DFT results

| Formula | Symmetry | Theory | Result |
|---|---|---|---|
| Ni₄Zr₃Si₂ | P6̄2m | r2SCAN meta-GGA | lightness in the CIE L*a*b* color space 81; color coordinate a* -4; CIELAB b* (+ yellow, − blue) 12; chroma C* 13 |
| C₁₂H₃₂N₂O₂₀P₄Sn₆ | P1̄ | r²SCAN+rVV10 | calculated smallest same-k valence-to-conduction gap with SOC 3.88 eV |
| CoZr₁₀Sb₅ | I422 | r2SCAN meta-GGA | NN Co–Sb separation 2.78 Å; shortest Zr–Zr bond length 2.78 Å; NN Zr–Co separation 2.87 Å; NN Zr–Sb separation 2.92 Å |
| AlCrHf₂ | P4/mmm | r2SCAN meta-GGA | Cr quadrupolar coupling constant CQ (absolute value) 14.4 MHz; highest-frequency Cr NQR line 7.19 MHz; main component Vzz of the EFG tensor at Al -0.45 ×10²¹ V/m²; aluminum electric field gradient (EFG) asymmetry parameter 0.00; Al quadrupolar coupling constant CQ (absolute value) 1.60 MHz; highest-frequency Al NQR line 0.480 MHz |